r²SCAN gives FeGeOS (Pca21) a cV(298 K) of 0.498 J/g·K.
r²SCAN gives cubic Sc2O3 (Ia-3) a cV(298 K) of 0.681 J/g·K.
r²SCAN predicts that Li₄O₃H₃Br (P2₁/m) has a cV(298 K) of 1.14 J/g·K.
r²SCAN+U+rVV10 predicts that MnSn₂B₂O₆ (C2/m) has a cV(298 K) of 0.460 J/g·K.
r²SCAN predicts that K2CdP2O7 (C2/c) has a cV(298 K) of 0.582 J/g·K.
r²SCAN gives La₂Ti₂O₇ (lanthanum titanium oxide) (C2/m) a cV(298 K) of 0.441 J/g·K.
r²SCAN predicts that CaIn₂O₄ (calcium indium oxide) (Pnma) has a cV(298 K) of 0.426 J/g·K.
r²SCAN gives SrCaLaSbO6 (Pc) a cV(298 K) of 0.414 J/g·K.